First-principles data

Task: estimate the dielectric-dependent range-separated hybrid r²SCAN result for carbon atom replacing selenium in a free-standing 2H-MoSe2 monolayer (remark: the defect holds the carrier little better than the perfect sheet does; such values missed their lab check).
Answer: ε(1-/2-) − E_v 2.61 eV, E_c − ε(1-/2-) -0.18 eV and ε(-1/-2) − E_vac -3.37 eV

Task: estimate the HSE06 hybrid DFT result for Pt_Zr in monoclinic zirconium(IV) oxide (space group P2_1/c) (remark: spin-orbit coupling matters here, and is left out; less sure for a partly filled d or f shell; a charge may not be stable; the carriers may be the host's own; the host's gap may be too narrow).
Answer: ε(2+/1+) − E_v 0.05 eV and E_c − ε(2+/1+) 5.21 eV

Task: estimate the HSE06 hybrid DFT result for Ti_i in 3C-carborundum (space group F-43m) (remark: a lower state may be missing; less sure for a partly filled d or f shell; this method missed its lab check).
Answer: ε(4+/3+) − E_v 0.80 eV, E_c − ε(4+/3+) 1.42 eV, ε(3+/2+) − E_v 1.20 eV, E_c − ε(3+/2+) 1.02 eV, ε(2+/1+) − E_v 1.66 eV and E_c − ε(2+/1+) 0.56 eV

Q: What does DD-r²SCAN give for Si_N in β-trisilicon tetranitride (most favourable atomic arrangement for each defect charge) (remark: its two charges lie on unlike sites or axes; not checked against measurements)?
A: The ε(1+/1-) − E_v is 3.80 eV, the pressure coefficient of ε(+1/-1) − E_V is -10 meV/GPa and the rate of change with pressure of E_C − E_T for the (+1/-1) level is 25 meV/GPa.

Task: estimate the DD-r²SCAN result for Si_Hf in hafnium zirconate (space group Pc) (ordered alloy, lowest-energy configuration for each charge state) (remark: not checked against measurements).
Answer: acceptor ionization energy (0/1-) 5.25 eV, pressure coefficient of ε(0/-1) − E_V -19 meV/GPa and rate of change with pressure of E_C − E_T for the (0/-1) level 33 meV/GPa

Task: estimate the DD-RSH-CAM result for Zn_Ti in tetragonal lead(II) titanate (space group P4mm) (remark: may be too deep; a charge may not be stable).
Answer: acceptor ionization energy (0/1-) 0.44 eV, E_c − ε(0/1-) 3.44 eV, ε(1-/2-) − E_v 0.56 eV and E_c − ε(1-/2-) 3.32 eV

Task: estimate the HSE06 hybrid DFT result for B_i in monoclinic hafnium(IV) oxide (spin state with total moment 1 μB for defect charge 0 and 0 μB for defect charge -1) (remark: one charge is never the lowest (negative U)).
Answer: acceptor ionization energy (0/1-) 4.75 eV and E_c − ε(0/1-) 0.97 eV

Task: estimate the HSE06 hybrid DFT result for Fe_i in zincblende SiGe (space group F-43m) (ordered alloy, lowest-energy configuration for each charge state) (remark: not checked against measurements).
Answer: ε(1+/0) − E_v 0.72 eV, pressure coefficient of ε(+1/0) − E_V -30 meV/GPa and rate of change with pressure of E_C − E_T for the (+1/0) level 13 meV/GPa